Computed values

formula & space group & theory & remark & net spin moment [Bohr magnetons per atom] \\
\hline
Mn$_9$Co$_8$Al$_{18}$Ge & C2/m, #12 & DFT (r2SCAN) & - & 0.6 \\
ScTeSe$_4$ & C2/m, #12 & r2SCAN+rVV10 & - & 0.0 \\
Pr7Nb8VO32 & C2 & DFT (r2SCAN) & 4f moments left out; the magnetic order is undecided & 0.0 \\
Ti2NbC3 & P-3m1 & DFT (r2SCAN) & - & 0.0 \\
V5Cr3 & P4/mmm & DFT (r2SCAN) & - & 0.1 \\
CaIn3 & Pm-3m & r2SCAN+rVV10 & - & 0.0 \\
Ta2NbRe & Fm-3m & DFT (r2SCAN) & - & 0.0 \\
CdZnSe2 & P-4m2 & r2SCAN+rVV10 & - & 0.0 \\
Nb$_2$NiAs & P2$_1$/m, #11 & DFT (r2SCAN) & - & 0.0 \\
Li$_3$MgMnN$_3$ & R$\bar{3}$, #148 & DFT (r2SCAN) & - & 0.0 \\
Cs$_3$KEu$_4$Mo$_8$O$_{32}$ & P1, #1 & hybrid DFT (HSE06) & the magnetic order is undecided & 0.2 \\
Ti$_5$TaC$_5$ & C2/m, #12 & DFT (r2SCAN) & - & 0.0 \\
La$_6$As$_5$Se & C2/m, #12 & DFT (r2SCAN) & - & 0.0 \\
Ca$_2$Co$_{12}$P$_7$ & P$\bar{6}$, #174 & DFT (r2SCAN) & - & 0.4 \\
ScHf$_4$N$_5$ & R$\bar{3}$m, #166 & r2SCAN+rVV10 & - & 0.0 \\
Ti8C3N2 & C2/m & DFT (r2SCAN) & - & 0.0 \\